Simulation summary

Within SevenNet-l3i5 (machine-learned potential), full-Heusler MnRu2Sb is found to have a lowest optical phonon frequency at Γ (imaginary shown as negative) of 106.2 cm-1.